DFT results

Crystal & Space group & Case & Theory & Mean Fermi speed [10⁵ m/s] \\
\hline
AlGa & P4/mmm & at p = 8 GPa & rVV10 & 15.09 \\